Computed values

At the r²SCAN+rVV10 level, LiCs₂SbCl₆ (Fm3̄m, no. 225) shows a formation energy of -1.86 eV/atom. According to r2SCAN meta-GGA, the sodium aluminum silicide NaAl₂Si₂ (P3̄m1, no. 164) has a formation energy of 0.02 eV/atom.